Simulation summary

According to r2SCAN, an O atom (bonded to 1 In and 3 Zn; 2.65 Å from the defect) at an O vacancy holding one H (charge -1; as H on metal; the missing O was bonded to 1 In and 3 Zn; nearest metals Zn at 1.7 Å, Zn at 1.9 Å, Zn at 2.6 Å, In at 3.1 Å and Ga at 3.3 Å) in amorphous InGaZnO₄ (remark: such values missed their lab check; a learned potential made the glass; metals trap two of the electrons, and in HSE06 such forms are almost never as stable as charge +1) has a ¹⁷O quadrupolar coupling constant C_Q of -1.58 MHz and a ηQ of 0.50.